{"formula": "In₂GaAlO₆", "sg": "R3, rhombohedral", "xc": "WC", "mean atomic volume [Å³ per atom]": 10.8}
{"formula": "MoWSi₂C₄", "sg": "P3m1, trigonal", "case": "superlattice, 2/2 stacking", "xc": "PBEsol", "mean atomic volume [Å³ per atom]": 11.5}
{"formula": "SnGeSeS", "sg": "Pm, monoclinic", "case": "superlattice, 3/3 stacking", "xc": "PBEsol", "mean atomic volume [Å³ per atom]": 23.4}
{"formula": "Ga₂PAs", "sg": "Cm, monoclinic", "xc": "PBEsol", "mean atomic volume [Å³ per atom]": 21.3}